First-principles data

Co6FeMn (P4/mmm)
functional: PW91
N(E) within ~0.2 eV of EF: 1.457 states/eV per atom
spin polarization near the Fermi level: -18.15 %
maximum local spin moment: 2.573 μ_B

SrCs3 (Pm-3m)
functional: GGA-PBEsol
N(E) within ~0.2 eV of EF: 1.317 states/eV per atom
mean carrier speed at the Fermi energy: 3.061 10⁵ m/s
G_VRH: 1.47 GPa
Hill-averaged Young's modulus: 3.81 GPa
single-crystal elastic constant C11: 3.74 GPa
single-crystal elastic constant C12: 2.74 GPa

CuMg3O4 (Pm-3m), -1% equibiaxial strain in (001)
functional: GGA-PBEsol
N(E) within ~0.2 eV of EF: 0.169 states/eV per atom
elastic strain energy: 2.195 meV atom⁻¹
average of the two in-plane principal stresses (tension taken as positive): -3.429 GPa

Ti2Ta3N5 (R-3m), at 20 GPa
functional: GGA-PBE
N(E) within ~0.2 eV of EF: 0.422 states/eV per atom

AgAlTe2 (R3m)
functional: LDA
N(E) within ~0.2 eV of EF: 0.389 states/eV per atom
mean carrier speed at the Fermi energy: 6.603 10⁵ m/s

CaF2-type NiSi2
functional: GGA-PBEsol
N(E) within ~0.2 eV of EF: 0.294 states/eV per atom
mean carrier speed at the Fermi energy: 6.674 10⁵ m/s

VHfO4 (I-4m2)
functional: PBE+U
N(E) within ~0.2 eV of EF: 0.557 states/eV per atom
spin polarization near the Fermi level: 100 %
maximum local spin moment: 1.197 μ_B

D022 NbPd3 (I4/mmm)
functional: r²SCAN
N(E) within ~0.2 eV of EF: 0.452 states/eV per atom
mean carrier speed at the Fermi energy: 4.752 10⁵ m/s

W4STe7, two-dimensional (2D) nanosheet
functional: r²SCAN
N(E) within ~0.2 eV of EF: 0.138 states/eV per atom

Ca2AgSn (Amm2), -1.2% biaxial strain in the (100) plane
functional: revPBE
remark: doubtful: the k-mesh, or the interpolation on it, may be too coarse
N(E) within ~0.2 eV of EF: 0.530 states/eV per atom
mean carrier speed at the Fermi energy: 4.329 10⁵ m/s

CSi3 (P3m1), +2.4% uniaxial strain along [0001]
functional: GFN1-xTB (tight binding)
N(E) within ~0.2 eV of EF: 0.083 states/eV per atom
elastic strain energy: 7.163 meV atom⁻¹
uniaxial stress (+ tensile, − compressive): 5.750 GPa

SnZrS4 (P-4m2), in the ZrSnSe4 lattice
functional: GGA-PBEsol
remark: doubtful
N(E) within ~0.2 eV of EF: 0.187 states/eV per atom

SnGe (R-3m)
functional: rev-vdW-DF2
N(E) within ~0.2 eV of EF: 0.198 states/eV per atom
mean carrier speed at the Fermi energy: 5.192 10⁵ m/s

VMoSeTe3 (P3m1)
functional: rev-vdW-DF2
remark: doubtful
N(E) within ~0.2 eV of EF: 0.280 states/eV per atom
spin polarization near the Fermi level: -16.24 %

Bi2Mg4Se (P4/mmm)
functional: PBEsol+SOC
N(E) within ~0.2 eV of EF: 0.380 states/eV per atom

rhodplumsite (Pb2Rh3S2), +1% equibiaxial strain in (0001)
functional: GGA-PBEsol
N(E) within ~0.2 eV of EF: 0.561 states/eV per atom
elastic strain energy: 2.341 meV atom⁻¹
average of the two in-plane principal stresses (tension taken as positive): 1.887 GPa

ThPt2Ge2 (I4/mmm)
functional: r2SCAN+SOC
N(E) within ~0.2 eV of EF: 0.453 states/eV per atom

In3AlP3As (Amm2), on the lattice of In3AlP3Sb
functional: GGA-PBE
N(E) within ~0.2 eV of EF: 0.525 states/eV per atom

PbSc2SrO6 (P4/mmm), at p = 3 GPa
functional: PW91
N(E) within ~0.2 eV of EF: 0.951 states/eV per atom

GaHg3 (P63/mmc)
functional: GGA-PBEsol
N(E) within ~0.2 eV of EF: 0.341 states/eV per atom

SnMoSe4 (P-6m2), on the lattice of SnMoS4
functional: LAK
N(E) within ~0.2 eV of EF: 0.265 states/eV per atom

NaAgHgO2 (I4mm)
functional: r²SCAN
N(E) within ~0.2 eV of EF: 0.091 states/eV per atom

body-centered cubic Na
functional: GGA-PBE
N(E) within ~0.2 eV of EF: 0.464 states/eV per atom
mean carrier speed at the Fermi energy: 10.64 10⁵ m/s
G_VRH: 2.69 GPa
Hill-averaged Young's modulus: 7.23 GPa
single-crystal elastic constant C11: 8.50 GPa
single-crystal elastic constant C12: 7.14 GPa
experimental value: shear modulus = 2.53 GPa, Young's modulus = 6.8 GPa (bcc, 298 K), C11 = 7 GPa (single crystal, 300 K), C12 = 6.24 GPa (single crystal, 299 K, adiabatic)

HfZrN2 (P-6m2), in the ZrTiN2 lattice
functional: LDA (VWN)
N(E) within ~0.2 eV of EF: 0.228 states/eV per atom